DFT results

* RuPd2NiGe2 [P42/nmc], (100) surface, 3.7 Å film: HSE06 hybrid DFT calculated electronic band gap 0.00 eV
* Fe₅Ni₇ [Cmmm]: PBEsol+DMFT calculated electronic band gap 0.00 eV
* Y2Rh2Zn [C2/c], (010) surface, 8.0 Å film: HSE06 hybrid DFT calculated electronic band gap 0.00 eV
* YPt2Cu2 [I4/mmm], (100) surface, 7.5 Å film: r²SCAN+SOC calculated electronic band gap 0.00 eV
* (1 1 0)-oriented MgTiZn₂ surface [Fm-3m], film thickness 4.5 Å: HSE06 hybrid DFT calculated electronic band gap 0.00 eV
* Ni6Zn2Ge [P-62m], (10-10) surface, 17.6 Å film: HSE06 hybrid DFT calculated electronic band gap 0.00 eV
* CaLaAl₂Si₂ [C2/m]: BEEF-vdW calculated electronic band gap 0.00 eV
* (1 1 0)-oriented Hf₃MnN surface [Cmcm], film thickness 9.3 Å: HSE06 hybrid DFT calculated electronic band gap 0.00 eV
* TiAl3, (111) film, about 9 Å thick, with Ir for the outermost Al: DFT-LDA calculated electronic band gap 0.00 eV
* La2Ni3Ge [P-6m2], (11-20) surface, 8.2 Å film: HISS calculated electronic band gap 0.00 eV
* Pt₃Zn₂, thin (0001)-oriented layer, ~11 Å thick ({111} of the parent cubic lattice): HSE06 hybrid DFT calculated electronic band gap 0.00 eV
* (0001)-oriented La₂Pd₆B surface [P-3m1], film thickness 5.3 Å: HSE12s calculated electronic band gap 0.00 eV
* ordered Sn₀.₅Ge₀.₅Se [P2₁/c]: r²SCAN+rVV10 calculated electronic band gap 1.02 eV
* LaMnSbO6 [P312], (11-20) surface, 10.2 Å film: DFT (PBEsol) calculated electronic band gap 0.64 eV
* (11-20)-oriented TiNb₃C₂P₂ surface [P3m1], film thickness 4.9 Å: r²SCAN+SOC calculated electronic band gap 0.00 eV
* (1 1 0)-oriented MoIr₅ surface [C2/m], film thickness 10.4 Å: r2SCAN meta-GGA calculated electronic band gap 0.00 eV
* (1 0 0)-oriented ScZr₂In₃ surface [Cmmm], film thickness 4.4 Å: HSE06 hybrid DFT calculated electronic band gap 0.00 eV
* SrTiSn₃ [P6₃/mmc]: HISS calculated electronic band gap 0.00 eV
* (10-10)-oriented HfZr₂C₃ surface [P-3m1], film thickness 5.7 Å: HSE06 hybrid DFT calculated electronic band gap 0.00 eV
* (11-20)-oriented ordered Mg₀.₅Cd₀.₅Te surface [R3m], film thickness 11.4 Å: HSE06 hybrid DFT calculated electronic band gap 2.57 eV
* (1 0 1)-oriented TaAu surface [P4/mmm], film thickness 11.8 Å: HSE12s calculated electronic band gap 0.00 eV
* PtZnIn, (110) film, about 11 Å thick, with Al for the outermost In: MS0 calculated electronic band gap 0.00 eV
* TaTiRu₆ [Pmm2]: HSE06 hybrid DFT calculated electronic band gap 0.00 eV
* AuAlS₂ [P2/c]: HSE06 hybrid DFT calculated electronic band gap 1.32 eV